DFT (r2SCAN) predicts that MgPd5Hg2 [I4/mmm, tetragonal] has a crystal density of 12.19 g/cc, an E_compound − E_competing phases of 10 meV/atom, a cohesive energy of 3.24 eV/atom and a D(E_F) of 0.32 per eV per atom.

DFT (r2SCAN) gives the (201) surface of LaNi2Cu2Al [Cmmm] (no spin) a vacuum work function of 3.46 eV.

r2SCAN+rVV10 predicts that KLaCuTe4 [P4/nmm, tetragonal] has an average volume per atom of 29.9 Å³ per atom.

DFT (r2SCAN) predicts that Mg3TiO4 [Pm-3m, cubic] has a largest atom-resolved magnetic moment of 1.18 Bohr magnetons, a J_s of 0.00 T, an unsigned degree of spin polarisation at E_F of 0.00 % and an energy change from FM to the most stable non-FM ordering of -44 meV per magnetic atom.